Simulation summary

1. a-SiO$_{2}$ slab with 4.1 surface OH per nm², (2,4-dimethylpentadienyl)(ethylcyclopentadienyl)ruthenium adsorbed on a full inhibitor layer of trimethoxy(propyl)silane (bound by Si(nPr)(OMe)3 + H* → SiC5H13O2* + CH4O; 2.8 per nm²), less one molecule per cell,, supercell area of 1.45 nm²: rev-vdW-DF2//r2SCAN+rVV10 (remark: not checked against measurements; one patch of a glass that a learned potential made; the slab has a lower form) molecular adsorption energy (negative if bound) -0.82 eV